compound	space group	case	theory	remark	result
Ti₄Al₇Ge	P1̄	close pair	DFT-PBEsol	-	N(E) within ~0.4 eV of EF 0.514 states/eV per atom; E_int of the pair (< 0 for attraction) 0.202 eV
Sc4P3Te	P63/mmc	neutral Sc vacancy (3-fold site), 48-atom cell, from the pure elements	DFT-r2SCAN	doubtful	ΔEf 3.83 eV